1. NbSi₂ (P6₂22, #180), self-supporting film (orientation (0001), thickness 1.76 nm), 8 atomic layers thick, [112̄0] transport direction, T = 300 K: PBEsol + non-self-consistent spin-orbit coupling on rescaled r2SCAN geometries (remark: not checked against measurements) ballistic conductance per width G/W at -0.2 eV relative to the Fermi level 9.10 G₀/nm, ballistic conductance per width G/W at -0.1 eV relative to the Fermi level 9.10 G₀/nm, ballistic conductance per width G/W at +0.1 eV relative to the Fermi level 9.76 G₀/nm, ballistic conductance per width G/W at +0.2 eV relative to the Fermi level 9.20 G₀/nm
2. Nb (Im-3m), free-standing 1.17 nm thick (110) film, 5 atomic layers, with 6.4 H atoms/nm² adsorbed in an ordered layer on the top face, 300 K, current along [001]: PBEsol on rescaled r2SCAN geometries (remark: not checked against measurements) ballistic conductance per width G/W at -0.2 eV relative to the Fermi level 24.3 G₀/nm, ballistic conductance per width G/W at -0.1 eV relative to the Fermi level 23.2 G₀/nm, ballistic conductance per width G/W at +0.1 eV relative to the Fermi level 21.4 G₀/nm, ballistic conductance per width G/W at +0.2 eV relative to the Fermi level 20.5 G₀/nm